Calculated properties

[HSE06] Pt8ReO4(PO4)(SO4)6 in P2: theoretical band gap with SOC = 1.33 eV